Simulation summary

Within ωB97M-V//ωB97X-D3(BJ), gas-phase ligand exchange between AlF$_{3}$ and SiH$_{2}$I$_{2}$ to form AlF$_{2}$I and SiH$_{2}$FI (remark: not checked against measurements) is found to have an activation enthalpy at 298 K (from separated reactants, singlet path) of -9.3 kJ/mol.
Within PBEsol ΔSCF on r2SCAN+rVV10 geometries, a C atom (in CH3O2; bonded to 2 H and 2 O) of reacted HCOOH (turned into CH3O2 (with H from the slab, on Si)) on H-covered Si(100)-p(2×1) with all dimers doubly occupied (one H per dimer Si) (coverage 0.85 per nm²) (remark: not checked against measurements; other products may be lower) is found to have a core-level C 1s binding-energy shift (relative to C bonded to H and 2 O in gaseous HCOOH) of -3.14 eV.
Within r2SCAN meta-GGA, B on Si's site next to a vacancy of O in α-quartz SiO2 (P3221) (charge +1, C1 symmetry, local vibrational mode: the 4th highest of 4, in a phonon gap) (remark: its lab check passed, but had no case like this; may lie within the host's longitudinal optical band) is found to have an isotope shift of the harmonic wavenumber (¹⁰B in place of ¹¹B at the defect's B) of 5.8 cm-1.
Within harmonic transition-state theory on optB88-vdW//rev-vdW-DF2, the reaction HMe-amd* → Me-amd* + H* on Rh(111) (HMe-amd: N,N'-dimethylacetamidine, Me-amd: N,N'-dimethylacetamidinate) (remark: the same calculation in rev-vdW-DF2 missed its lab check on barriers) is found to have a log10 of the forward rate constant in s⁻¹ (200 °C) of 8.6, a log10 of the forward rate constant in s⁻¹ (300 °C) of 9.7, a log10 of the forward rate constant in s⁻¹ (400 °C) of 10.4, a log10 of the backward rate constant in s⁻¹ (300 °C, per site at unit coverages) of 6.2 and a log10 of the reaction probability per collision from the gas (300 °C) of 0.0.
Within HSE06 ΔSCF on r2SCAN+rVV10 geometries, a surface O atom (bonded to H and Hf, and to Al of the adsorbate; donating an H bond to O; level with the adsorbate-free surface's top heavy atom) beside intact adsorbed AlMe2Cl on hydroxylated monoclinic HfO2(-111), with 2.3 terminal OH and 2.3 bridging OH per nm² (coverage 0.76 per nm²) (remark: its lab check passed, but had no case like this) is found to have a core-level O 1s binding energy (from the vacuum level of the adsorbate-free surface, calibrated to one measured line) of 536.79 eV and a core-level O 1s binding-energy shift (relative to the substrate's own line) of 1.60 eV.
a lone Cu adatom on the Ni-alloyed W(110) surface, with Ni in 25% of top-layer sites was studied in r2SCAN+rVV10 (remark: the added element's arrangement is assumed), where its distance to the nearest W atom (at the easiest hop's saddle) equals 2.47 Å, its height above the clean surface's outermost atom (at the easiest hop's saddle) equals 2.05 Å, its Bader charge (at the easiest hop's saddle) equals -0.21 e and its magnitude of its Hirshfeld spin moment (at the easiest hop's saddle) equals 0.00 μB.
The reaction MoCl5 → MoCl4* + Cl* on pristine Ru(0001) (1.01 nm² cell, gas at 10 Pa) was studied in transition-state theory on optB88-vdW//r2SCAN+rVV10 (remark: r2SCAN+rVV10 missed its lab check on sticking probabilities), where its log10 of the net rate per site in s⁻¹, ignoring competing reactions (150 °C) equals 4.2, its log10 of the net rate per site in s⁻¹, ignoring competing reactions (250 °C) equals 4.1, its log10 of the net rate per site in s⁻¹, ignoring competing reactions (350 °C) equals 4.1 and its log10 of the net rate per site in s⁻¹, ignoring competing reactions (450 °C) equals 4.0.
A F-on-As substitution in aluminum arsenide (charge +2, F relaxed off the site) was studied in DFT (PBEsol), where its on-site force constant of F (softest direction) equals 2.4 eV/Å², its on-site force constant of F (intermediate direction) equals 3.4 eV/Å² and its on-site force constant of F (stiffest direction) equals 6.4 eV/Å².
Within TASK, an O vacancy near the interface of amorphous Al2O3 on amorphous In3GaZn2O8 (2.0 Å into the amorphous Al2O3 from interface 1, at a site bonded to 2 Al + 1 In) (remark: one site in one model; a metastable level in HSE06; includes a wider rearrangement of the stack; not converged with the cell's size; the same calculation in HSE06 missed its lab check) is found to have a transition level above valence band of amorphous In3GaZn2O8 (+1/0) of 1.53 eV.
The initial uptake of tetrakis(tert-butoxo)hafnium after the inhibitor bis(dimethylamino)dimethylsilane (100 Pa; a full layer wherever it stays) on bare Cu(111) surface relative to amorphous HfO$_{2}$ with 6.7 OH nm⁻² (precursor at 10 Pa) was studied in transition-state theory on rev-vdW-DF2//r2SCAN+rVV10 (no better than guessing on published processes) (remark: this method missed its lab check on sticking probabilities; first steps on ideal surfaces, not a film's selectivity; one patch of a glass that a learned potential made; this approach missed its lab check on selectivity; uptake on HfO2 is rough), where its log10 of the uptake rate on Cu(111) over that on HfO2 (150 °C) equals 12.9.
fluorinated In$_{2}$O$_{3}$(111) in the bixbyite structure, with 3.4 bridging F nm⁻², after replacing 1.7 O nm⁻² by 2 F each (1.78 nm² cell) was studied in r2SCAN+rVV10 (remark: from a provisional projection), where its mean F-In ICOHP (added F bonded to 2 In) equals -3.07 eV and its mean F-In bond order ICOBI (added F bonded to 2 In) equals 0.31.
Within r2SCAN + T-matrix and Boltzmann transport, a Fe-on-C substitution in 4H-silicon carbide (P6$_{3}$mc, hexagonal) (4H polytype, quasi-cubic (k) C site, charge +2, 2 unpaired electrons, Fe relaxed off the site, no free-carrier scattering, 1e20 defects/cm³, 300 K, relaxation-time approximation) (remark: this method missed its lab check on dopants that give free carriers; the defect's scattering is probably a little low; leaves out scattering by the defect's spin or reorientation; may not be converged in the phonon mesh) is found to have a phonon frequency (below which 50% of the heat is carried) of 2.4 THz and a phonon mean free path (below which 50% of the heat is carried) of 2300 nm.
Within rev-vdW-DF2, formation of cyclo[C(CH)CHCHCHCH]* and H* from cyclo[C(CH$_{2}$)CHCHCHCH]* on the Ir(111) facet (remark: this method missed its lab check) is found to have an activation barrier from the adsorbed reactant of 1.10 eV and an energy of the transition state relative to the gas-phase reactant of -2.64 eV.
Within PBEsol ΔSCF on r2SCAN+rVV10 geometries, a surface Mo atom (bonded to 10 Mo, and to Cl of the adsorbate; level with the adsorbate-free surface's top heavy atom; one of 7 alike) beside reacted Si(nPr)Cl3 (split into C3H7Si (on Mo) and 3 × Cl (on Mo)) on bare Mo(110) surface (coverage 0.89 per nm²) (remark: its lab check passed, but had no case like this; other products may be lower) is found to have a core-level Mo 3d5/2 binding energy (from the Fermi level, calibrated to one measured line) of 227.72 eV and a core-level Mo 3d5/2 binding-energy shift (relative to the substrate's own line) of -0.17 eV.
the first TS in the Si-O bond-breaking reaction of HF$_{2}$⁻(aq) with the SiO$_{2}$ model cluster Si(OH)$_{3}$-OSi(OH)$_{3}$ (2 further explicit waters, etchant at 1 mol/L, associative path; at this point: Si-F forms) was studied in B3LYP-D4/C-PCM, where its Si-O distance (bond to the leaving group) equals 1.639 Å, its magnitude of the imaginary frequency equals 174 cm-1, its Si-F distance (forming bond) equals 2.181 Å and its angle between the forming bond and the bond to the leaving group equals 85 degrees.
Within PBE0-D3(BJ)/SMD//B3LYP-D4 with no outer waters and a literature proton hydration energy, the aqueous equilibrium [Al(C3H3O4)(H2O)4]²⁺ ⇌ [Al(C3H2O4)(H2O)4]⁺ + H⁺ (ligand, in any protonation state: malonate) (remark: the same calculation in ωB97M-V/SMD missed its lab check; the method's mean absolute error on like measurements is 4.1 log units) is found to have a pKa at 25 °C of -4.2.
Within RPBE//rev-vdW-DF2, CN on Si-terminated TaSi$_{2}$(10$\bar{1}$2) (remark: the same calculation in rev-vdW-DF2 missed its lab check; the surface itself rearranges) is found to have a formation energy (against CH4(g), NH3(g) and H2(g)) of 2.59 eV.
An In atom (neighbours O at 2.05, 2.11, 2.18 and 2.28 Å; nearest metal Zn at 2.91 Å; 2.23 Å from the defect) at an O vacancy (charge +1; the missing O was bonded to 2 In and 1 Ga; nearest metals Ga at 1.7 Å, In at 2.2 Å, In at 2.4 Å, Ga at 3.2 Å and Zn at 3.4 Å) in amorphous oxide with a metal composition of In:Ga:Zn = 3:1:2 was studied in r2SCAN meta-GGA (remark: not checked against measurements; a learned potential made the glass; it may ionize in a larger cell; this method's Ga and In couplings were 30 to 70% too small in two measured radicals; the isotropic part lacks core polarization; this form is never the stable one in HSE06), where its isotropic ¹¹⁵In hyperfine coupling equals 861 MHz, its principal ¹¹⁵In hyperfine value (smallest in size) equals 813 MHz, its principal ¹¹⁵In hyperfine value (middle in size) equals 822 MHz and its principal ¹¹⁵In hyperfine value (largest in size) equals 948 MHz.
the gas-phase dissociative electron attachment e⁻ + InMe2(OSiH3) → InMe(OSiH3) + CH3⁻ was studied in ωB97M-V//ωB97X-D3(BJ) (remark: not checked against measurements), where its thermochemical threshold energy at 0 K equals 2.63 eV.
B27-titanium monoboride was studied in DFT (PBEsol) (remark: not checked against measurements), where its Fermi surface area summed over both spins equals 29.6 Å⁻², its mean Fermi velocity equals 4.02 ×10⁵ m/s and its density of states at the Fermi level equals 0.486 states/(eV atom).
Ca_Ga at the 180° domain wall parallel to (10$\bar{1}$0) in hexagonal wurtzite GaN (the zigzag inversion boundary IDB*, charge -1, one defect per 99 Å² of wall, wall moving held flat) was studied in r2SCAN on r2SCAN+rVV10 geometries (remark: not checked against measurements; uncorrected for its images' field, which can attract the wall), where its barrier for the wall to step through the defect (easier direction) equals 3.387 eV, its barrier for the wall to step through the defect (harder direction) equals 3.765 eV, its highest overall climb for the wall to pass the defect (easier direction) equals 3.706 eV and its highest overall climb for the wall to pass the defect (harder direction) equals 3.765 eV.
wurtzite GaN with 12.5% Ca and 12.5% Hf on the cation sublattice (stress-free, one quasi-random Ga36Ca6Hf6N48 cell) was studied in HSE06 hybrid DFT (remark: not checked against measurements), where its static permittivity perpendicular to c (at fixed strain) equals 10.37 and its static permittivity along c (at fixed strain) equals 12.35.
Within r2SCAN ΔSCF, the metal atom (of those within 4 Å) whose 1s level changes most at an O vacancy (charge +2) in amorphous form of InGaZnO$_{4}$ (remark: not checked against measurements; a learned potential made the glass; without the cell's charged background, about 0.2 eV higher per unit of positive charge; some sites include a lasting rearrangement of the glass) is found to have a core-level Ga 2p binding-energy shift (relative to its element's mean in the defect-free film, mean over 11 sites where that is Ga) of 0.49 eV, a core-level Ga 2p binding-energy shift (relative to its element's mean in the defect-free film, lowest of 11 sites where that is Ga) of -0.11 eV, a core-level Ga 2p binding-energy shift (relative to its element's mean in the defect-free film, highest of 11 sites where that is Ga) of 0.87 eV, a core-level In 3d binding-energy shift (relative to its element's mean in the defect-free film, mean over 21 sites where that is In) of 0.41 eV, a core-level In 3d binding-energy shift (relative to its element's mean in the defect-free film, lowest of 21 sites where that is In) of -0.17 eV and a core-level In 3d binding-energy shift (relative to its element's mean in the defect-free film, highest of 21 sites where that is In) of 0.84 eV.
the gas-phase reaction SiF3(OEt) → SiF3 + OEt was studied in a collision-limit estimate on PBE0-D3(BJ) (remark: not checked against measurements), where its log10 of an upper bound on the high-pressure rate constant in s⁻¹ (200 °C) equals -34.9, its log10 of an upper bound on the high-pressure rate constant in s⁻¹ (300 °C) equals -25.3 and its log10 of an upper bound on the high-pressure rate constant in s⁻¹ (400 °C) equals -18.6.